Computed values

When the O3/GaP(110) adsorption system with a bare substrate (coverage 0.80 per nm², reacted: split into O (on Ga and P), PO (with P from the surface, on Ga) and O (on Ga), 2 O-O bonds opened) is calculated with rev-vdW-DF2//r2SCAN+rVV10 (remark: the same calculation in r2SCAN+rVV10 missed its lab check), the reactive adsorption energy E_ads vs. gas-phase adsorbate (more negative = stronger binding) is -10.27 eV.
When EtSH adsorbed on GaAs(110), with one OH on each top Ga and one H on each top As (coverage 0.74 per nm², reacted: split into C2H5S (on Ga) and H (on O), 1 S-H bond opened) is calculated with rev-vdW-DF2//r2SCAN+rVV10 (remark: not checked against measurements; the surface is metastable, as it has a lower form; other products may be lower), the reactive adsorption energy E_ads vs. gas-phase adsorbate (more negative = stronger binding) is -0.75 eV.
When B2H6 on hydroxylated monoclinic HfO2(001) with 7.6 bridging OH per nm² (coverage 0.95 per nm², reacted: 1 of its B on 1 O, 1 of its H on 1 Hf, rearranged, and in the adsorbate 1 B-H bond opened) is calculated with HSE06-D3//r2SCAN+rVV10 (remark: not checked against measurements; other products may be lower), the reactive adsorption energy E_ads vs. gas-phase adsorbate (more negative = stronger binding) is -1.17 eV.
We ran r2SCAN+rVV10 on Cu(100) with adsorbed SF6 and no other surface species or termination layer (coverage 0.99 per nm², reacted: split into SF3 (unbound) and 3 × F (on Cu), 3 S-F bonds opened) (remark: this method missed its lab check; other products may be lower) and found that its reactive adsorption energy E_ads vs. gas-phase adsorbate (more negative = stronger binding) is -2.66 eV.
We ran HSE06-D3//r2SCAN+rVV10 on GaMe3 adsorbed on GaN(0001), with three F for every four top Ga atoms (coverage 0.95 per nm², reacted: split into GaC2H6 (on F and Ga) and CH3 (on Ga), 1 Ga-C bond opened) (remark: not checked against measurements; the slab has an unscreened polarization field; other products may be lower) and found that its reactive adsorption energy E_ads vs. gas-phase adsorbate (more negative = stronger binding) is -3.56 eV.
We ran rev-vdW-DF2//r2SCAN+rVV10 on SiH(NMe2)3 adsorbed on hydroxylated rutile SnO2(110), with 4.7 terminal OH and 4.7 bridging OH per nm² (coverage 0.78 per nm², reacted: its Si on 1 O, rearranged, and in the adsorbate 1 Si-H bond opened and 1 N-H bond formed) (remark: not checked against measurements; electrons probably enter the slab's conduction band, so it's sensitive to the cell and method; depends on the slab's thickness; other products may be lower) and found that its reactive adsorption energy E_ads vs. gas-phase adsorbate (more negative = stronger binding) is -1.82 eV.
When hexafluoroacetylacetone (enol) adsorbed on Ge(100)-(2×1), with one OH and one H on each dimer, and every OH on the same side of the row (coverage 0.78 per nm², reacted: C5H3O3F6 (with OH from the surface, on Ge)) is calculated with rev-vdW-DF2//r2SCAN+rVV10 (remark: not checked against measurements; other products may be lower), the reactive adsorption energy E_ads vs. gas-phase adsorbate (more negative = stronger binding) is -0.73 eV.
We ran ωB97M-V//r2SCAN+rVV10 on HBr adsorbed on AlN(10-10) with one NH2 on each top Al and one H on each top N (coverage 1.08 per nm², reacted: split into Br (unbound) and H (on N), 1 Br-H bond opened) (remark: not checked against measurements; other products may be lower) and found that its reactive adsorption energy E_ads vs. gas-phase adsorbate (more negative = stronger binding) is -1.59 eV.
We ran rev-vdW-DF2 on Mg(η5-C5H5)2 on clean tantalum (110) (coverage 0.81 per nm², reacted: split into MgC10H8 (on Ta) and 2 × H (on Ta), 2 Mg-C and 2 C-H bonds opened) (remark: the same calculation in r2SCAN+rVV10 missed its lab check; other products may be lower) and found that its reactive adsorption energy E_ads vs. gas-phase adsorbate (more negative = stronger binding) is -4.54 eV.
When atomic N adsorbed on α-quartz SiO2(10-10) with 7.6 vicinal silanols per nm² (coverage 0.76 per nm², reacted: NH (with H from the surface, on O)) is calculated with RPBE-D3//r2SCAN+rVV10 (remark: the same calculation in r2SCAN+rVV10 missed its lab check; other products may be lower), the reactive adsorption energy E_ads vs. gas-phase adsorbate (more negative = stronger binding) is -1.70 eV.
We ran r2SCAN+rVV10 on HBr adsorbed on the unterminated zinc blende ZnS(110) surface (coverage 0.82 per nm², reacted: split into Br (on Zn) and H (on S), 1 Br-H bond opened) (remark: this method missed its lab check; other products may be lower) and found that its reactive adsorption energy E_ads vs. gas-phase adsorbate (more negative = stronger binding) is -0.67 eV.
When GaMe3 adsorbed on bare amorphous Al2O3 (coverage 0.90 per nm², reacted: split into GaC2H6 (on O) and CH3 (on Al), 1 Ga-C bond opened) is calculated with RPBE-D3//r2SCAN+rVV10 (remark: not checked against measurements; one small patch, and a learned potential made the glass; other products may be lower), the reactive adsorption energy E_ads vs. gas-phase adsorbate (more negative = stronger binding) is -2.03 eV.
We ran HSE06-D3//r2SCAN+rVV10 on Hf(NEtMe)4 adsorbed on hydroxylated β-Ga2O3(010), with 5.8 terminal OH and 5.8 bridging OH per nm² (coverage 0.49 per nm², reacted: HfC12H34N4 (with H2 from the surface, on O)) (remark: not checked against measurements; other products may be lower) and found that its reactive adsorption energy E_ads vs. gas-phase adsorbate (more negative = stronger binding) is -2.95 eV.
We ran rev-vdW-DF2//r2SCAN+rVV10 on XeF2 on Cl-terminated Si(111), all top-layer Si dangling bonds capped by Cl (coverage 0.87 per nm², reacted: split into Xe (unbound) and 2 × F (on Si), 2 Xe-F bonds opened) (remark: not checked against measurements; other products may be lower) and found that its reactive adsorption energy E_ads vs. gas-phase adsorbate (more negative = stronger binding) is -4.44 eV.
We ran rev-vdW-DF2//r2SCAN+rVV10 on hydroxylated bixbyite In2O3(111) (3.4 bridging OH per nm²) with adsorbed MoF6 (coverage 0.56 per nm², reacted: split into MoOF5 (with O from the surface, on In) and F (on In), 1 Mo-F bond opened) (remark: not checked against measurements; other products may be lower) and found that its reactive adsorption energy E_ads vs. gas-phase adsorbate (more negative = stronger binding) is -2.53 eV.
We ran rev-vdW-DF2 on Ru(10-10) with adsorbed MoO2Cl2 and no other surface species or termination layer (coverage 1.09 per nm², reacted: split into MoO2Cl (on Ru) and Cl (on Ru), 1 Mo-Cl bond opened) (remark: the same calculation in r2SCAN+rVV10 missed its lab check; other products may be lower) and found that its reactive adsorption energy E_ads vs. gas-phase adsorbate (more negative = stronger binding) is -4.55 eV.
When InMe3 adsorbed on bare diamond(100), with symmetric dimers (2×1) (coverage 0.99 per nm², reacted: split into InCH3 (on C) and 2 × CH3 (on C), 2 In-C bonds opened) is calculated with ωB97M-V//r2SCAN+rVV10 (remark: the same calculation in r2SCAN+rVV10 missed its lab check), the reactive adsorption energy E_ads vs. gas-phase adsorbate (more negative = stronger binding) is -6.15 eV.
When Cl2 adsorbed on bare TiN(111), ending in Ti (coverage 1.08 per nm², reacted: split into 2 × Cl (on Ti), 1 Cl-Cl bond opened) is calculated with r2SCAN+rVV10 (remark: this method missed its lab check; the slab's magnetism is unchecked; the slab's magnetism is probably much exaggerated), the reactive adsorption energy E_ads vs. gas-phase adsorbate (more negative = stronger binding) is -8.14 eV.
When the CF2/TaC(100) adsorption system with a bare substrate (coverage 0.78 per nm², reacted: split into CF (on C and Ta) and F (on Ta), 1 C-F bond opened) is calculated with rev-vdW-DF2 (remark: the same calculation in r2SCAN+rVV10 missed its lab check; other products may be lower), the reactive adsorption energy E_ads vs. gas-phase adsorbate (more negative = stronger binding) is -3.75 eV.